compound, symmetry, system, functional, remark, result
amorphous oxide with a metal composition of In:Ga:Zn = 1:2:1, -, "O atom (bonded to 1 In and 2 Ga; 3.64 Å from the defect) (the lower in coupling of 2 such) at interstitial H (charge -1; as a hydroxyl; nearest metals Ga at 2.5 Å, Ga at 2.6 Å, Zn at 2.6 Å, In at 2.8 Å and Ga at 2.8 Å)", r²SCAN, "such values missed their lab check; a learned potential made the glass; it may ionize in a larger cell; metals trap two of the electrons, and in HSE06 such forms are almost never as stable as charge +1; the sign means little, as η is near 1", quadrupole coupling C_Q of ¹⁷O 3.49 MHz; field-gradient asymmetry η 0.94
gaseous Mo(EtCp)(CO)2⁺, -, "singlet, rearranged, cation of: dicarbonyl(ethylcyclopentadienyl)molybdenum", ωB97X-D3(BJ), a ground state's spin is unsure, shortest Mo-C distance 1.982 Å
rutile titanium dioxide, -, "vacant oxygen site, charge 0, spin 1, about C1 symmetry, nucleus: O with 3 Ti at 1.87 to 2.03 Å, 2.03 Å from the atom with the most spin, the lower in isotropic coupling's size of 2 such", r2SCAN on HSE06 geometries, -, net spin on the atom (in its Voronoi cell) 0.009 electrons
bond scission of adsorbed SiH₂Cl that gives SiHCl* and H* on tungsten (110), -, -, harmonic transition-state theory on optB88-vdW//rev-vdW-DF2, the same calculation in rev-vdW-DF2 missed its lab check on barriers, "log10 of the backward rate constant in s⁻¹ (300 °C, per site at unit coverages) 9.2"
Si–Cl bond cleavage in SiCl(OH)₂-Cl via acid hydrolysis with H₃O⁺ in water, -, "associative pathway, 3 additional explicit waters, etchant concentration 1 mol/L", LC-ωPBE-D3(BJ)/SMD//B3LYP-D4, "this method missed its lab check; probably too high, as the hydronium must stay beside the bond", "Gibbs energy barrier at 25 °C (largest rise from the reactants or any minimum reached first) 71.1 kJ/mol; log10 of the Eyring rate per bond in s⁻¹ (25 °C, 1 mol/L of etchant) 0.3"
amorphous InGaZnO4 of low density (5.24 g/cm³), -, "O atom (bonded to 1 In and 2 Ga; 2.91 Å from the defect) at an O vacancy holding one H (charge +1; as H on metal; the missing O was bonded to 1 In, 1 Ga and 1 Zn; nearest metals Zn at 1.8 Å, In at 2.0 Å, Ga at 2.8 Å, Zn at 3.0 Å and Zn at 3.3 Å)", r²SCAN, such values missed their lab check; a learned potential made the glass; the structure isn't a minimum in HSE06, quadrupole coupling C_Q of ¹⁷O 5.31 MHz; field-gradient asymmetry η 0.69
Al8Mo3, C2/m, "stoichiometric crystal, cell with β = 101°", r2SCAN + transition-state theory with r2SCAN vibrations, this method missed its lab check on diffusion in compounds; a lower path may exist, Arrhenius activation energy at 300 °C of the net-transport (not tracer) diffusivity of whole formula units (along c) 5.28 eV; log10 of the net-transport (not tracer) diffusivity of whole formula units in cm²/s at 100 °C (along c) -71.3; log10 of the net-transport (not tracer) diffusivity of whole formula units in cm²/s at 300 °C (along c) -46.4; log10 of the net-transport (not tracer) diffusivity of whole formula units in cm²/s at 400 °C (along c) -39.5; prefactor of the net-transport (not tracer) diffusivity of whole formula units (along c) 1 cm²/s; activation volume of the net-transport (not tracer) diffusivity of whole formula units (along c) 1.48 atomic volumes
reaction CCHCHCCHC* → CHCCHCHC* + C* on Rh(111) precovered with 4.0 CO per nm², -, slab cell with a surface area of 1.01 nm², harmonic transition-state theory on RPBE//rev-vdW-DF2, -, "log10 of the forward rate constant in s⁻¹ (200 °C) 0.8; log10 of the forward rate constant in s⁻¹ (300 °C) 3.0; log10 of the forward rate constant in s⁻¹ (400 °C) 4.6; log10 of the backward rate constant in s⁻¹ (300 °C, per site at unit coverages) 2.6"
gaseous AlMe2(tBu)⁺, -, "doublet, cation of: (tert-butyl)dimethylaluminium", ωB97X-D3(BJ), -, zero-point energy 5.216 eV
amorphous oxide with a metal composition of In:Ga:Zn = 5:1:6, -, "O atom (neighbours Zn at 1.98 Å (which has 4 O), Zn at 1.99 Å (5 O), Zn at 2.04 Å (4 O), In at 2.20 Å (5 O); 2.46 Å from the defect) at interstitial H (charge 0; as H on metal; nearest metals Zn at 1.7 Å, In at 2.5 Å, Zn at 3.1 Å, In at 3.1 Å and In at 3.3 Å)", r²SCAN, a learned potential made the glass; the structure isn't a minimum in HSE06; this form is never the stable one in HSE06, net s spin on the atom (in its PAW sphere) 0.005 electrons; net p spin on the atom (in its PAW sphere) 0.109 electrons
"(0001) surface of wurtzite CoO bearing 5.7 bridging OH groups per square nanometre, representing cobalt native oxide", -, "reaction Ru(EtCp)2 → C14H17Ru* + H* (by C-H scission, and then H2O leaves to the gas; Ru(EtCp)2 = bis(ethylcyclopentadienyl)ruthenium) at a full inhibitor layer of acetylacetone (enol) (bound by Hacac + OH* → C5H7O2* + H2O; 2.8 per nm²), 10 Pa gas pressure, 1.40 nm² cell", transition-state theory on optB88-vdW//r2SCAN+rVV10, "not checked against measurements; from a constrained structure, not a true saddle; other bonds change too; the highest top is that of the by-product's leaving; the true top may be higher; this method nearly closes the oxide's gap; with estimated vibrations", Arrhenius activation energy of the reaction from the adsorbed state (250 °C) 3.00 eV; log10 of the rate constant of the reaction from the adsorbed state in s⁻¹ (250 °C) -15.7; log10 of the reaction probability per collision (250 °C) -25.3
clean Si(001)-2×1, -, "reaction Sb (second layer) + Si (top layer) → Sb (top layer) + Si (second layer) (direct exchange between the top two layers; the two bonded atoms swap places directly, with no adatom or vacancy to help), 2.36 nm² cell", transition-state theory on HSE06-D3(BJ)//r2SCAN+rVV10, not checked against measurements; a bare dimer is flat rather than buckled in some state; its electronic state is in doubt, log10 of the rate constant of crossing the barrier in s⁻¹ (400 °C) 5.8; log10 of the rate constant of crossing the barrier in s⁻¹ (600 °C) 7.5; log10 of the rate constant of crossing the barrier in s⁻¹ (800 °C) 8.6; log10 of the rate constant of crossing the barrier in s⁻¹ (1000 °C) 9.4
beta-silicon nitride, P6₃/m, palladium in an interstitial position, DD-RSH-CAM, a lower state may be missing; a further charge may be stable; this method missed its lab check, highest stable charge 2 e; lowest stable charge -2 e
vacancy of O at the head-to-tail 90° domain wall on (011) in polar orthorhombic (Pca21) HfO2, -, "a twin that exchanges b and c, by the operation (a,c,b), charge 0, defect at (0.25, 0.75, 0.75) of the non-polar parent's cell, 3-fold O site, one defect per 74 Å² of wall", LDA on r2SCAN+rVV10 geometries, not checked against measurements; the wall slides freely from some places, binding energy to the wall (positive if they attract) 0.262 eV
"magnesium and tantalum co-doped zinc blende AlN, 8.33 at.% Mg and 4.17 at.% Ta on the cation sublattice", -, "zero external stress, random alloy modelled by one Al₄₂Mg₄Ta₂N₄₈ SQS", r²SCAN, not checked against measurements, lattice constant a 4.418 Å
reaction Ir(EtCp)(cod)* → Ir(cod)* + (EtCp)* on Al/Ir-terminated IrAl(110), -, "cod: 1,5-cyclooctadiene", rev-vdW-DF2, this method puts whole depositions too far uphill, reaction energy (each species adsorbed separately) -2.02 eV
"scandium and tantalum co-doped o-HfO₂ (Pbcn), dopant contents 6.25% Sc and 6.25% Ta of cation sites", -, "zero external stress, random alloy modelled by one Hf₂₈Sc₂Ta₂O₆₄ SQS", GGA-PBEsol, not checked against measurements, shortest edge of the pseudocubic cell 4.889 Å; middle edge of the pseudocubic cell 5.192 Å; longest edge of the pseudocubic cell 5.712 Å
pristine Pt(111), -, "reaction HfCp2Cl2 → Hf(C5H5)2Cl* + Cl* (HfCp2Cl2 = dichlorobis(cyclopentadienyl)hafnium), in-plane cell area 1.07 nm²", rev-vdW-DF2//r2SCAN+rVV10, not checked against measurements; its electronic state is in doubt, "reaction energy (from the separated reactants to the adsorbed products, with the surface annealed) -1.00 eV"
SiH adlayer on the Ni/Si-terminated NiSi(111) surface, -, slab cell with a surface area of 1.16 nm², rev-vdW-DF2, not checked against measurements; the surface itself rearranges, "mean formation energy per adsorbate (11.2 per nm², against SiH4(g) and H2(g)) -0.39 eV"
cubic boron arsenide, F4̄3m, "carbon in an interstitial position, defect charge +1, spin moment 1 μ_B, phonon-electron scattering not included", PBEsol (partly with r2SCAN force constants) + T-matrix and Boltzmann transport, "the same calculation in r2SCAN missed its lab check on dopants that give free carriers; leaves out scattering by the defect's spin or reorientation; from a small supercell, whose images affect the defect strongly", threshold defect concentration (lowering the lattice thermal conductivity at 300 K by 10%) 6.9e+17 cm⁻³; threshold defect concentration (lowering the lattice thermal conductivity at 300 K by 50%) 7.3e+18 cm⁻³
N₂H₄ adsorbed on Ru(0001) with a precoverage of 9.8 NH nm⁻², -, slab cell with a surface area of 1.02 nm², rev-vdW-DF2, "the layer rearranges into a higher form than its reference, and a lower one may exist", net Bader charge on the adsorbate 0.06 e; work function change on adsorption -0.23 eV; highest harmonic wavenumber of the adsorbate 3390 cm-1
reaction AlCpI* → AlI* + (Cp)* on Al/Co-terminated CoAl(110), -, -, rev-vdW-DF2, this method missed its lab check; the program warned about an electronic state, activation barrier from the adsorbed reactant 0.56 eV
cyclic adsorbate CH(SiH₃)CHCHCHCH on the Si termination of hexagonal MoSi₂(101̄1), -, -, detailed balance with unit sticking on optB88-vdW//rev-vdW-DF2, the same calculation in rev-vdW-DF2 missed its lab check on binding energies, log10 of the desorption rate constant in s⁻¹ (200 °C) 5.7; log10 of the desorption rate constant in s⁻¹ (300 °C) 7.8; log10 of the desorption rate constant in s⁻¹ (400 °C) 9.3
*CH₂CO + *O → *CHCO + *OH on Ni(111), -, -, harmonic transition-state theory on optB88-vdW//rev-vdW-DF2, the same calculation in rev-vdW-DF2 missed its lab check on barriers, "log10 of the forward rate constant in s⁻¹ (200 °C, per site at unit coverages) 2.7; log10 of the forward rate constant in s⁻¹ (300 °C, per site at unit coverages) 4.5; log10 of the forward rate constant in s⁻¹ (400 °C, per site at unit coverages) 5.8; log10 of the backward rate constant in s⁻¹ (300 °C, per site at unit coverages) 2.8"